DFT results

Within r2SCAN with a full core hole, an O atom (of a hydroxyl; neighbours Ga at 1.85 Å (which has 4 O), In at 2.20 Å (6 O); H at 1.003 Å; 1.0 Å from the defect) at interstitial H (charge +1; as a hydroxyl; nearest metals Ga at 2.4 Å, Ga at 2.5 Å, In at 2.6 Å, Ga at 2.9 Å and In at 3.3 Å) in In-Ga-O in the amorphous phase (In:Ga at. ratio 1:2) (remark: such values missed their lab check; a learned potential made the glass; includes a lasting rearrangement of the glass) is found to have a defect-induced shift of the same atom's O K-edge onset of 0.59 eV and an E$_{centroid}$(with defect) − E$_{centroid}$(without defect) for the same atom's O K-edge absorption of 0.60 eV. Within r2SCAN with a full core hole, an O atom (of a hydroxyl; neighbours Zn at 1.91 Å (which has 4 O), In at 2.30 Å (6 O); H at 0.976 Å; 0.98 Å from the defect) at interstitial H (charge +1; as a hydroxyl; nearest metals Zn at 2.4 Å, In at 2.6 Å, In at 2.8 Å, In at 2.9 Å and In at 3.0 Å) in amorphous In-Zn oxide (In:Zn = 2:1) (remark: such values missed their lab check; a learned potential made the glass; the structure isn't a minimum in HSE06) is found to have a defect-induced shift of the same atom's O K-edge onset of 1.68 eV and an E$_{centroid}$(with defect) − E$_{centroid}$(without defect) for the same atom's O K-edge absorption of 1.38 eV. Within r2SCAN with a full core hole, an O atom (of a hydroxyl; neighbours Zn at 1.99 Å (which has 4 O), Zn at 2.01 Å (4 O), Zn at 2.03 Å (5 O); H at 0.985 Å; 0.99 Å from the defect) at interstitial H (charge +1; as a hydroxyl; nearest metals Zn at 2.4 Å, Zn at 2.4 Å, Zn at 2.4 Å, Ga at 2.6 Å and Zn at 2.8 Å) in amorphous Ga-Zn oxide (Ga:Zn = 1:2) (remark: such values missed their lab check; a learned potential made the glass; includes a lasting rearrangement of the glass) is found to have a defect-induced shift of the same atom's O K-edge onset of 1.71 eV and an E$_{centroid}$(with defect) − E$_{centroid}$(without defect) for the same atom's O K-edge absorption of 1.17 eV. An O atom (neighbours Ga at 1.81 Å (which has 4 O), Zn at 2.00 Å (4 O), In at 2.08 Å (5 O); 2.46 Å from the defect) at an O vacancy (charge +2; the missing O was bonded to 1 In, 1 Ga and 1 Zn; nearest metals In at 2.2 Å, Ga at 2.5 Å, Zn at 2.7 Å, Zn at 2.7 Å and In at 3.5 Å) in a-InGaZnO (In:Ga:Zn = 3:2:1) was studied in r2SCAN with a full core hole (remark: such values missed their lab check; a learned potential made the glass), where its defect-induced shift of the same atom's O K-edge onset equals 0.40 eV and its E$_{centroid}$(with defect) − E$_{centroid}$(without defect) for the same atom's O K-edge absorption equals -0.16 eV. An O atom (of a hydroxyl; neighbours In at 2.20 Å (which has 6 O), In at 2.22 Å (6 O), In at 2.22 Å (6 O); H at 0.982 Å; 0.98 Å from the defect) at interstitial H (charge +1; as a hydroxyl; nearest metals Zn at 2.4 Å, Zn at 2.4 Å, In at 2.7 Å, In at 2.7 Å and In at 2.7 Å) in low-density non-crystalline InGaZnO$_{4}$ (mass density 5.24 g/cm³) was studied in r2SCAN with a full core hole (remark: such values missed their lab check; a learned potential made the glass), where its defect-induced shift of the same atom's O K-edge onset equals 2.25 eV and its E$_{centroid}$(with defect) − E$_{centroid}$(without defect) for the same atom's O K-edge absorption equals 1.42 eV. Within r2SCAN with a full core hole, an O atom (neighbours Ga at 1.86 Å (which has 4 O), Ga at 1.88 Å (4 O), In at 2.08 Å (5 O); 1.87 Å from the defect) at an O vacancy (charge +2; the missing O was bonded to 3 In and 1 Ga; nearest metals Ga at 2.1 Å, In at 2.4 Å, In at 2.6 Å, Ga at 3.2 Å and In at 3.3 Å) in In-Ga-O in the amorphous phase (In:Ga at. ratio 2:1) (remark: such values missed their lab check; a learned potential made the glass) is found to have a defect-induced shift of the same atom's O K-edge onset of 0.43 eV and an E$_{centroid}$(with defect) − E$_{centroid}$(without defect) for the same atom's O K-edge absorption of 0.07 eV. An O atom (neighbours Ga at 1.93 Å (which has 4 O), In at 2.20 Å (5 O), In at 2.37 Å (5 O), In at 2.42 Å (6 O); 3.18 Å from the defect) at an O vacancy (charge 0; the missing O was bonded to 2 In and 2 Ga; nearest metals Ga at 1.7 Å, In at 2.3 Å, Ga at 2.4 Å, In at 2.5 Å and Ga at 3.5 Å) in amorphous In-Ga oxide (In:Ga = 3:1) was studied in r2SCAN with half a core hole (remark: such values missed their lab check; a learned potential made the glass; the structure isn't a minimum in HSE06; it may ionize in a larger cell), where its defect-induced shift of the same atom's O K-edge onset equals 0.55 eV and its E$_{centroid}$(with defect) − E$_{centroid}$(without defect) for the same atom's O K-edge absorption equals -0.17 eV. Within LAK with a full core hole on r2SCAN geometries, an O atom (neighbours In at 2.04 Å (which has 4 O), In at 2.12 Å (5 O), In at 2.15 Å (5 O); 2.58 Å from the defect) at an O vacancy (charge +2; the missing O was bonded to 3 In; nearest metals In at 2.4 Å, In at 2.5 Å, In at 3.0 Å, Zn at 3.1 Å and In at 3.2 Å) in amorphous In-Ga-Zn oxide (In:Ga:Zn = 3:1:1) (remark: such values missed their lab check; a learned potential made the glass) is found to have a defect-induced shift of the same atom's O K-edge onset of 0.10 eV and an E$_{centroid}$(with defect) − E$_{centroid}$(without defect) for the same atom's O K-edge absorption of -0.14 eV. An O atom (of a hydroxyl; neighbours Ga at 1.92 Å (which has 5 O), In at 2.08 Å (5 O); H at 0.980 Å; 0.98 Å from the defect) at interstitial H (charge +1; as a hydroxyl; nearest metals Zn at 2.3 Å, Ga at 2.5 Å, In at 2.6 Å, In at 3.4 Å and In at 3.4 Å) in amorphous In-Ga-Zn oxide (In:Ga:Zn = 4:1:1) was studied in r2SCAN with a full core hole (remark: such values missed their lab check; a learned potential made the glass; includes a lasting rearrangement of the glass), where its defect-induced shift of the same atom's O K-edge onset equals 2.11 eV and its E$_{centroid}$(with defect) − E$_{centroid}$(without defect) for the same atom's O K-edge absorption equals 1.14 eV. An O atom (neighbours Ga at 1.84 Å (which has 3 O), Zn at 1.86 Å (3 O), Zn at 1.93 Å (4 O); 2.34 Å from the defect) at an O vacancy (charge 0; the missing O was bonded to 2 Ga and 1 Zn; nearest metals Ga at 1.5 Å, Ga at 1.6 Å, Zn at 2.4 Å, Zn at 3.1 Å and Ga at 3.2 Å) in Ga-Zn-O in the amorphous phase (Ga:Zn at. ratio 2:1) was studied in LAK with a full core hole on r2SCAN geometries (remark: such values missed their lab check; a learned potential made the glass), where its defect-induced shift of the same atom's O K-edge onset equals -0.19 eV and its E$_{centroid}$(with defect) − E$_{centroid}$(without defect) for the same atom's O K-edge absorption equals -0.02 eV. Within r2SCAN with half a core hole, an O atom (neighbours Ga at 1.91 Å (which has 5 O), Ga at 1.92 Å (5 O), Zn at 2.02 Å (5 O); 2.94 Å from the defect) at an O vacancy (charge 0; the missing O was bonded to 2 Ga and 2 Zn; nearest metals Ga at 1.5 Å, Ga at 1.7 Å, Zn at 2.5 Å, Zn at 2.6 Å and Ga at 3.3 Å) in Ga-Zn-O in the amorphous phase (Ga:Zn at. ratio 5:1) (remark: such values missed their lab check; a learned potential made the glass) is found to have a defect-induced shift of the same atom's O K-edge onset of -0.81 eV and an E$_{centroid}$(with defect) − E$_{centroid}$(without defect) for the same atom's O K-edge absorption of 0.03 eV. Within r2SCAN with half a core hole, an O atom (of a hydroxyl; neighbours In at 2.10 Å (which has 5 O), In at 2.27 Å (6 O); H at 0.981 Å; 0.98 Å from the defect) at interstitial H (charge +1; as a hydroxyl; nearest metals In at 2.6 Å, In at 2.6 Å, In at 2.6 Å, In at 2.7 Å and In at 2.8 Å) in amorphous In$_{2}$O$_{3}$ (a-In$_{2}$O$_{3}$) (remark: such values missed their lab check; a learned potential made the glass) is found to have a defect-induced shift of the same atom's O K-edge onset of 1.74 eV and an E$_{centroid}$(with defect) − E$_{centroid}$(without defect) for the same atom's O K-edge absorption of 1.72 eV.